At the DFT (r2SCAN) level, ordered Hf1.5Ti0.5BiAs (P3m1) shows a bulk modulus of 110 GPa.

According to hybrid DFT (HSE06), CuHg5Ag (Imm2) (at the lattice parameters of AgAu5Cu) has a DOS within ~0.2 eV of EF of 0.237 states/eV per atom.

In experiments on Co2Ca3O6 (R-3c), the ordered moment is 5.3 μB (for Co, CoII site, long-period incommensurate structure, moments along c, neutron diffraction). According to DFT (r2SCAN), Co2Ca3O6 (R-3c) has a maximum local spin moment of 2.910 μ_B.

At the DFT-PBEsol level, Pt6Fe5Mn (Cmmm) (at the lattice parameters of MnFe5Ni6) (remark: doubtful) shows a DOS within ~0.4 eV of EF of 1.064 states/eV per atom, a spin polarization around the Fermi energy of -4.91 %, a G_VRH of 247.2 GPa, a polycrystalline Young's modulus (Hill) of 623.5 GPa, a maximum local spin moment of 2.249 μ_B and a Poisson's ratio (Hill) of 0.261.

At the optPBE-vdW level, NiRh (I4_1/amd) shows a DOS within ~0.2 eV of EF of 1.765 states/eV per atom and an avg. Fermi velocity vF of 2.391 10⁵ m/s.

At the PBEsol+DMFT level, GaZnCo4N2 (P-6m2) shows a largest paramagnetic-state d-shell local moment at long times of 0.119 μ_B, a maximum equal-time d-shell moment of 1.451 μ_B and a quasiparticle mass enhancement 1/Z of 1.350.

According to WC, AgSr2LiO4 (P4/mmm) has an effective mass of electrons of 0.99 m0.

At the GFN1-xTB (tight binding) level, NbW3Se7Te (P3m1) shows a V/N of 18.4 Å3/atom.

At the evGW@r²SCAN level, CSe2 (P4_2/mnm) shows a calculated minimum direct energy gap of 4.858 eV.

According to DFT-PBEsol, CoNi4La (Cmmm) has a DOS within ~0.2 eV of EF of 1.185 states/eV per atom, a spin polarization around the Fermi energy of -60.33 % and a maximum local spin moment of 1.335 μ_B.

According to HISS, Nb2VCr2N5 (P-1) (P-1 ordering) has a maximum local spin moment of 2.616 μ_B.

According to MACE-MPA-0 (machine-learned potential), ordered Hg0.375Zn0.625S0.75Te0.25 (P3m1) (+0.5% axial strain in the [0001] direction) has a V/N of 25.0 Å3/atom.

According to DFT-PBEsol, Ge2SiN4 (I-42d) (-2% axial strain in the [001] direction) has an absorption edge at α = 10 μm⁻¹ of 4.465 eV, an optical reflectivity at a wavelength of 589 nm of 17.47 %, a 589 nm refractive index of 2.436, a k at 589 nm of 0.000, a 193 nm refractive index of 2.887 and a k at 193 nm of 1.073.

According to MACE-MPA-0 (machine-learned potential), VPd6Au2 (C2/m) has a V/N of 15.7 Å3/atom.

At the DFT (LDA) level, Co5Zr (Cmmm) shows a DOS within ~0.2 eV of EF of 0.962 states/eV per atom, a spin polarization around the Fermi energy of -42.75 % and a maximum local spin moment of 1.291 μ_B.

At the DFT (LDA) level, CAuClSe (Cmcm) shows a directional harmonic mean hole mass ⟨1/mh*⟩⁻¹ of 1.287 m0.

According to hybrid DFT (HSE06), ordered Cd0.5Hg0.5Se0.5Te0.5 (Pmm2) (+1% isotropic strain within the (010) plane) has a calculated minimum direct energy gap of 0.404 eV.

According to DFT-PBEsol, PdBaS3 (P6_3/mmc) has a minimum optical phonon frequency ω_min at the Γ point (imaginary modes negative) of 12.40 cm-1.

According to hybrid DFT (HSE06), Hf3Zr3NiSb2 (P-62m) (remark: doubtful: it includes the strain energy of another functional's geometry) has a formation energy per atom of -0.67 eV/atom.

According to DFT-PBEsol, SbVO4 (Cmc2_1) has a calculated minimum direct energy gap of 1.602 eV.

According to PBE0, AlGaFe (I4mm) (at a pressure of 2 GPa) has a calculated Eg of 1.79 eV.

At the r²SCAN-L level, TiSnS2Se2 (C2/m) (+1.6% biaxial strain in the (100) plane) shows a DOS within ~0.2 eV of EF of 0.217 states/eV per atom.

According to DFT (r2SCAN), Ti5C4O (R-3m) has a V/N of 10.1 Å3/atom.

According to hybrid DFT (HSE06), Zr3Sr4O10 (I4/mmm) (+3% [100] uniaxial strain, lateral dimensions fixed) has a calculated minimum direct energy gap of 5.038 eV, an E(ε) − E(0) of 10.84 meV per atom and a uniaxial tensile stress (negative in compression) of 7.788 GPa.